an O vacancy with added H near the interface of amorphous Al2O3 on β-Ga2O3(-201), 0.7 Å into the amorphous Al2O3 from interface 2 | r²SCAN (remark: one site in one model; a lower structure may be missing; the passivant doesn't stay bonded at the defect; binding against interstitial H probably comes from the glass's unlike sites, not an attraction; its depth differs with its charge; not checked against measurements) | binding energy (positive if bound) relative to interstitial H 4.3 Å into the β-Ga2O3 (Fermi level at mid-gap of β-Ga2O3) 1.10 eV